crystal & symmetry & system & functional & remark & charge transition level ε(+1/0) at the dislocation core, relative to the bulk VBM [eV] & charge transition level ε(0/-1) at the dislocation core, relative to the bulk VBM [eV] & Fermi level above the bulk VBM at which the defect in the bulk changes between charge states +1 and 0 [eV] & Fermi level above the bulk VBM at which the defect in the bulk changes between charge states 0 and -1 [eV] \\
\hline
cubic silicon carbide & F-43m & B_C substitutional defect in the C core of a pure-edge Lomer dislocation, Burgers vector 1/2⟨110⟩, line along ⟨110⟩, glide plane (001), core structure: 5/7 ring, one defect per 12.3 Å of line & r2SCAN & not checked against measurements; the crystal between the cell's cores is strongly sheared & 0.49 & 0.87 & 0.03 & 0.42 \\